DFT results

Ni(PF3)4 adsorbed on Ni/Si-terminated NiSi(111) precovered with 13.0 Si per nm², 1.54 nm² cell / rev-vdW-DF2 (remark: the search may have missed a lower arrangement of the layer) / d_Ni–P of the adsorbed species 2.10 Å / d_F–P of the adsorbed species 1.58 Å